tetragonal Ni2Pd2GeSi (space group No. 99), neutral antisite germanium on the palladium sublattice (next to 4 Ge, 4 Ni, 4 Pd and 1 Si), simulation box of 24 atoms; HSE12; density of states within about 0.4 eV of the Fermi level 0.232 states/eV per atom
trigonal In3La9N2 (space group No. 164), carbon-for-nitrogen substitution, 1 in every 4 substituted; HSE12s; density of states within about 0.4 eV of the Fermi level 0.651 states/eV per atom
Pd2Au7CuSn6 (space group Pm); r2SCAN+D3(BJ); density of states within about 0.4 eV of the Fermi level 0.332 states/eV per atom
trigonal ZrHfC2 (space group No. 164), neutral interstitial zirconium, simulation box of 36 atoms; vdW-DF-cx; density of states within about 0.4 eV of the Fermi level 0.215 states/eV per atom
monoclinic Ni4Pd3Co (space group No. 12); PBEsol; density of states within about 0.4 eV of the Fermi level 1.350 states/eV per atom; spin polarisation near the Fermi level -62.54 %; largest spin moment on one atom 1.952 μB
triclinic VTi4ZrN6 (space group No. 1), neutral titanium vacancy defect (site 3 of 4), simulation box of 36 atoms; r2SCAN+SOC; density of states within about 0.4 eV of the Fermi level 0.397 states/eV per atom
Y4CNSe2 (space group P2/m); HSEsol; density of states within about 0.4 eV of the Fermi level 0.212 states/eV per atom
monoclinic Ga2Ba3Si4 (space group No. 12), tin-for-gallium substitution, 1 in every 6 substituted; HSE06; density of states within about 0.4 eV of the Fermi level 0.360 states/eV per atom
orthorhombic Al2InCdSc2Ag2 (space group No. 65); r2SCAN-L; density of states within about 0.4 eV of the Fermi level 0.623 states/eV per atom
rhombohedral CrNaF6 (space group No. 148); r2SCAN; density of states within about 0.4 eV of the Fermi level 0.519 states/eV per atom; spin polarisation near the Fermi level 100 %; largest spin moment on one atom 1.121 μB
rhombohedral CuCo (space group No. 166), gold-for-copper substitution (next to 3 Co and 9 Cu), doped with 6.25% gold; r2SCAN+rVV10; density of states within about 0.4 eV of the Fermi level 0.576 states/eV per atom; spin polarisation near the Fermi level -53.24 %; net spin moment of the cell 29.3 μB; largest spin moment on one atom 1.935 μB
monoclinic Sn3TiS4Te4 (space group No. 12), neutral interstitial tellurium, simulation box of 36 atoms; HSE06; density of states within about 0.4 eV of the Fermi level 0.297 states/eV per atom
CoPd12In3 (space group P4/mmm), neutral Pd vacancy (site 5 of 5), 32-atom cell; PBEsol; density of states within about 0.4 eV of the Fermi level 0.889 states/eV per atom; spin polarisation near the Fermi level -21.20 %; net spin moment of the cell 5.959 μB; largest spin moment on one atom 2.076 μB
LiRhGa2 (space group Fm-3m), Ir substituting for Rh, 1 in 8; r2SCAN; density of states within about 0.4 eV of the Fermi level 0.361 states/eV per atom
tetragonal NbFeBa2O6 (space group No. 123), tantalum-for-niobium substitution, 1 in every 4 substituted; PBEsol (remark: not the ground state); density of states within about 0.4 eV of the Fermi level 0.216 states/eV per atom; spin polarisation near the Fermi level -44.72 %; net spin moment of the cell 15.68 μB; largest spin moment on one atom 3.421 μB
tetragonal Al2PAs (space group No. 123); WC; density of states within about 0.4 eV of the Fermi level 0.336 states/eV per atom
trigonal Ta2ScBa3O9 (space group No. 164); r2SCAN; density of states within about 0.4 eV of the Fermi level 0.196 states/eV per atom
hexagonal ZrHfAsP (space group No. 187), selenium-for-phosphorus substitution, 1 in every 8 substituted; PBEsol; density of states within about 0.4 eV of the Fermi level 0.277 states/eV per atom
tetragonal TlFe2S2 (space group No. 139), neutral hydrogen in an interstitial position, simulation box of 25 atoms; r2SCAN; density of states within about 0.4 eV of the Fermi level 0.489 states/eV per atom
tetragonal Cu5AuPt2 (space group No. 139); r2SCAN-L; density of states within about 0.4 eV of the Fermi level 0.403 states/eV per atom
tetragonal Au4Pd2Ba (space group No. 139), neutral antisite gold on the barium sublattice, simulation box of 28 atoms; r2SCAN (remark: doubtful); density of states within about 0.4 eV of the Fermi level 0.418 states/eV per atom
tetragonal Nb4BaO6 (space group No. 123), lead-for-niobium substitution (5-fold site), doped with 6.25% lead; r2SCAN; density of states within about 0.4 eV of the Fermi level 0.218 states/eV per atom
rhombohedral CoPtO2 (space group No. 166), tungsten-for-platinum substitution, 1 in every 7 substituted; vdW-DF-cx; density of states within about 0.4 eV of the Fermi level 0.411 states/eV per atom; spin polarisation near the Fermi level 12.75 %; net spin moment of the cell 1.574 μB
La2Pd3IrSn4 (space group C222); LDA; density of states within about 0.4 eV of the Fermi level 0.610 states/eV per atom